Simulation summary

crystal; system; method; remark; bond length F-W [Å]; height above the adsorbate-free surface's top heavy atom [Å]
adsorbate-free wurtzite-type ZnO(10-10); "F atom (in F4W; bonded to W; one of 3 alike) of the adsorbed product of the step WF5* → WF4* + F* (earlier: WF6 dissociates at its bond to F), coverage 0.75 × 10¹⁴ cm⁻²"; r²SCAN+rVV10; the product may have lower forms; 1.87; 1.8
bare cubic TaN(100), distorted; F atom (bonded to W) of intact adsorbed WF6, coverage 0.65 per nm²; r²SCAN+rVV10; "the thin slab distorts; the surface is metastable, as it has a lower form; a lower magnetic state wasn't used; a bond of the surface opens"; 1.91; 3.5